Relaxed structures from a DFT study of the reaction H* + Br* → HBr(g) (recombinative desorption) at the two atoms of one dimer (Ge-H and Sn-Br) on otherwise clean Ge(001)-2×1

They can include metastable forms and reference structures, such as a clean host or a free molecule. Learned potentials proposed many of the starting structures, and made any amorphous part.

A slab (BrGe111H33Sn), relaxed in r2SCAN+rVV10 with the first 64 atoms held:
146
Lattice="16.001 0 0 0 16.001 0 0 0 25" pbc="T T F"
H 2 0.829 6
H 6 0.829 6
H 10.001 0.829 6
H 14.001 0.829 6
H 2 3.171 6
H 6 3.171 6
H 10.001 3.171 6
H 14.001 3.171 6
H 2 4.829 6
H 6 4.829 6
H 10.001 4.829 6
H 14.001 4.829 6
H 2 7.171 6
H 6 7.171 6
H 10.001 7.171 6
H 14.001 7.171 6
H 2 8.83 6
H 6 8.83 6
H 10.001 8.83 6
H 14.001 8.83 6
H 2 11.172 6
H 6 11.172 6
H 10.001 11.172 6
H 14.001 11.172 6
H 2 12.83 6
H 6 12.83 6
H 10.001 12.83 6
H 14.001 12.83 6
H 2 15.172 6
H 6 15.172 6
H 10.001 15.172 6
H 14.001 15.172 6
Ge 2 2 7
Ge 6 2 7
Ge 10.001 2 7
Ge 14.001 2 7
Ge 2 6 7
Ge 6 6 7
Ge 10.001 6 7
Ge 14.001 6 7
Ge 2 10.001 7
Ge 6 10.001 7
Ge 10.001 10.001 7
Ge 14.001 10.001 7
Ge 2 14.001 7
Ge 6 14.001 7
Ge 10.001 14.001 7
Ge 14.001 14.001 7
Ge 0 2 8.414
Ge 4 2 8.414
Ge 8.001 2 8.414
Ge 12.001 2 8.414
Ge 0 6 8.414
Ge 4 6 8.414
Ge 8.001 6 8.414
Ge 12.001 6 8.414
Ge 0 10.001 8.414
Ge 4 10.001 8.414
Ge 8.001 10.001 8.414
Ge 12.001 10.001 8.414
Ge 0 14.001 8.414
Ge 4 14.001 8.414
Ge 8.001 14.001 8.414
Ge 12.001 14.001 8.414
Ge 4.064 0 9.823
Ge 7.992 0 9.83
Ge 12.067 0.001 9.825
Ge 15.99 0 9.826
Ge 4.015 4 9.822
Ge 7.941 3.998 9.826
Ge 12.008 3.999 9.825
Ge 15.946 3.997 9.816
Ge 4.063 8.001 9.826
Ge 7.98 8 9.824
Ge 12.047 8 9.824
Ge 15.987 8.002 9.829
Ge 4.017 12.001 9.822
Ge 7.943 12.001 9.826
Ge 12.01 12.003 9.823
Ge 15.946 12.005 9.817
Ge 2.034 0.001 11.146
Ge 1.971 4.002 11.143
Ge 2.033 8.002 11.146
Ge 1.97 12.003 11.142
Ge 9.97 4.01 11.157
Ge 10.018 7.998 11.151
Ge 9.972 11.979 11.153
Ge 10.04 15.997 11.156
Ge 6.031 0.001 11.331
Ge 14.033 0.001 11.33
Ge 5.969 4.002 11.326
Ge 13.978 3.985 11.31
Ge 6.027 8.001 11.336
Ge 14.016 8.003 11.322
Ge 5.97 12.001 11.325
Ge 13.978 12.018 11.31
Ge 2 2.004 12.531
Ge 9.994 2.003 12.547
Ge 1.999 6 12.534
Ge 9.956 6.008 12.537
Ge 1.998 10.005 12.534
Ge 9.957 9.987 12.541
Ge 2 14.001 12.534
Ge 9.995 13.986 12.537
Ge 5.991 2.002 12.788
Ge 14.005 2 12.791
Ge 6.005 5.991 12.792
Ge 14.033 5.983 12.755
Ge 6.006 10.011 12.79
Ge 14.03 10.021 12.757
Ge 5.996 14.001 12.787
Ge 14.005 14.004 12.794
Ge 11.934 5.932 14.048
Ge 11.922 1.831 14.138
Ge 3.909 1.873 14.13
Ge 0.089 2.129 14.127
Ge 8.071 2.129 14.14
Ge 0.091 5.864 14.131
Ge 8.088 5.899 14.129
Ge 3.914 6.129 14.124
Ge 3.918 9.872 14.118
Ge 0.088 10.135 14.132
Ge 8.087 10.103 14.129
Ge 11.932 10.073 14.054
Ge 0.089 13.868 14.134
Ge 8.079 13.877 14.126
Ge 3.913 14.131 14.128
Ge 11.92 14.177 14.135
Ge 8.98 0.004 14.919
Ge 10.948 3.9 14.924
Ge 3.011 4.005 14.918
Ge 0.983 8 14.911
Ge 3.015 11.998 14.911
Ge 10.946 12.109 14.924
Ge 0.989 15.998 14.915
Ge 8.469 8 15.345
Sn 11.137 8 15.463
Ge 3.377 0 15.744
Ge 0.617 3.996 15.748
Ge 8.57 4.014 15.748
Ge 3.374 8.003 15.732
Ge 8.566 11.995 15.743
Ge 11.368 0.002 15.756
Ge 0.623 12 15.754
H 7.911 8.001 16.778
Br 12.202 7.986 17.742

A slab (BrGe111H33Sn), relaxed in r2SCAN+rVV10 with the first 64 atoms held:
146
Lattice="16.001 0 0 0 16.001 0 0 0 25" pbc="T T F"
H 2 0.829 6
H 6 0.829 6
H 10.001 0.829 6
H 14.001 0.829 6
H 2 3.171 6
H 6 3.171 6
H 10.001 3.171 6
H 14.001 3.171 6
H 2 4.829 6
H 6 4.829 6
H 10.001 4.829 6
H 14.001 4.829 6
H 2 7.171 6
H 6 7.171 6
H 10.001 7.171 6
H 14.001 7.171 6
H 2 8.83 6
H 6 8.83 6
H 10.001 8.83 6
H 14.001 8.83 6
H 2 11.172 6
H 6 11.172 6
H 10.001 11.172 6
H 14.001 11.172 6
H 2 12.83 6
H 6 12.83 6
H 10.001 12.83 6
H 14.001 12.83 6
H 2 15.172 6
H 6 15.172 6
H 10.001 15.172 6
H 14.001 15.172 6
Ge 2 2 7
Ge 6 2 7
Ge 10.001 2 7
Ge 14.001 2 7
Ge 2 6 7
Ge 6 6 7
Ge 10.001 6 7
Ge 14.001 6 7
Ge 2 10.001 7
Ge 6 10.001 7
Ge 10.001 10.001 7
Ge 14.001 10.001 7
Ge 2 14.001 7
Ge 6 14.001 7
Ge 10.001 14.001 7
Ge 14.001 14.001 7
Ge 0 2 8.414
Ge 4 2 8.414
Ge 8.001 2 8.414
Ge 12.001 2 8.414
Ge 0 6 8.414
Ge 4 6 8.414
Ge 8.001 6 8.414
Ge 12.001 6 8.414
Ge 0 10.001 8.414
Ge 4 10.001 8.414
Ge 8.001 10.001 8.414
Ge 12.001 10.001 8.414
Ge 0 14.001 8.414
Ge 4 14.001 8.414
Ge 8.001 14.001 8.414
Ge 12.001 14.001 8.414
Ge 4.012 0 9.826
Ge 7.935 0 9.823
Ge 12.01 -0.001 9.828
Ge 15.937 0 9.822
Ge 4.057 3.998 9.819
Ge 7.986 3.998 9.819
Ge 12.058 4 9.826
Ge 15.99 3.999 9.82
Ge 4.015 8 9.826
Ge 7.959 8 9.831
Ge 12.022 8 9.826
Ge 15.935 8 9.83
Ge 4.057 12.003 9.819
Ge 7.986 12.004 9.82
Ge 12.058 12 9.826
Ge 15.99 12.004 9.82
Ge 1.966 0.002 11.144
Ge 2.031 4.003 11.144
Ge 10.021 4.011 11.146
Ge 1.969 8.001 11.147
Ge 2.031 12.003 11.144
Ge 10.022 11.993 11.147
Ge 9.961 0 11.15
Ge 9.991 8.001 11.165
Ge 5.97 -0.001 11.331
Ge 13.973 0 11.327
Ge 6.025 3.989 11.315
Ge 14.036 3.996 11.319
Ge 5.982 8 11.322
Ge 13.968 8 11.346
Ge 6.025 12.01 11.315
Ge 14.036 12.004 11.32
Ge 1.999 2.003 12.532
Ge 10.004 2.007 12.532
Ge 2.001 6.001 12.538
Ge 10.045 5.994 12.544
Ge 2.001 10.004 12.534
Ge 10.044 10.008 12.543
Ge 2 14.003 12.535
Ge 10.004 13.995 12.537
Ge 5.997 2 12.791
Ge 14.006 1.998 12.786
Ge 5.983 5.988 12.767
Ge 14.006 5.978 12.79
Ge 5.982 10.011 12.768
Ge 14.006 10.022 12.792
Ge 5.998 13.999 12.79
Ge 14.006 14.002 12.785
Ge 0.089 1.869 14.13
Ge 8.086 1.859 14.128
Ge 3.91 2.127 14.127
Ge 11.92 2.111 14.122
Ge 11.927 5.784 14.116
Ge 3.914 5.865 14.133
Ge 8.081 6.017 14.077
Ge 0.087 6.125 14.131
Ge 0.089 9.87 14.129
Ge 8.081 9.982 14.077
Ge 3.911 10.13 14.13
Ge 11.925 10.217 14.115
Ge 3.914 13.867 14.131
Ge 11.923 13.889 14.127
Ge 0.088 14.127 14.13
Ge 8.084 14.14 14.131
Ge 11.012 -0.001 14.897
Ge 9.045 3.943 14.946
Ge 0.987 3.997 14.92
Ge 3.013 7.996 14.913
Ge 0.988 11.997 14.918
Ge 9.044 12.056 14.948
Ge 3.012 15.997 14.913
Ge 8.682 8 15.39
Sn 11.361 8 15.398
Ge 8.626 0 15.742
Ge 3.381 3.994 15.748
Ge 0.62 7.998 15.747
Ge 3.381 11.999 15.748
Ge 0.623 15.998 15.743
Ge 11.435 3.953 15.764
Ge 11.434 12.046 15.765
H 7.987 8 16.759
Br 12.16 8.003 17.787
